LDA predicts that Al2SiSe (I-42d) has a harmonic mean of the directional hole effective masses of 0.553 m_0.
MACE-MPA-0 (machine-learned potential) predicts that tetragonal ZrPtGe2 (P4/nmm, no. 129) has a modulus of rigidity (Hill average) of 74.23 GPa, a VRH Young's modulus of 188.7 GPa, an elastic constant C11 of 230.2 GPa, an elastic constant C12 of 123.6 GPa, an elastic constant C13 of 95.13 GPa and an elastic constant C33 of 171.2 GPa.
HSE06 predicts that triclinic Cs2Hg3Sn2S8 (P-1, no. 2) has a calculated direct band gap of 2.795 eV.
PET-OMat-S (machine-learned potential) predicts that tetragonal K3InBr4 (I4/mmm, no. 139) has a lowest ω_opt(Γ) (< 0 if imaginary) of 19.21 cm⁻¹.
r²SCAN predicts that cubic RhNi3Al4 (Im-3m, no. 229) has a density of states within about 0.2 eV of the Fermi energy of 0.532 states/eV per atom.
r²SCAN gives tetragonal RbCsMgBr4 (I4mm, no. 107) an enthalpy of formation of -2.01 eV per atom.
GGA-PBEsol predicts that cubic Ta3Sb (Pm-3n, no. 223) (remark: without LO-TO splitting) has an ω_max(Γ) of 219 cm⁻¹.
LDA gives tetragonal NbNi (P4/mmm, no. 123) (in the VNi lattice) a magnetic moment of 0.00 μB per atom.
r²SCAN predicts that tetragonal HfCoGe2 (P4/nmm, no. 129) (under biaxial strain of +4.5% in the (110) plane, other dimensions fixed) (remark: without LO-TO splitting) has an ω_max(Γ) of 289 cm⁻¹.
GGA-PBEsol predicts that Be3Cd2STe4 (Cm) has a calculated band gap of 1.11 eV.
rVV10 gives trigonal Sn3Pt2S8Se2 (P3m1, no. 156) a lowest ω_opt(Γ) (< 0 if imaginary) of 15.33 cm⁻¹.
HSE06 predicts that monoclinic K4HCl2Br (P2/m, no. 10) has a calculated band gap of 4.83 eV.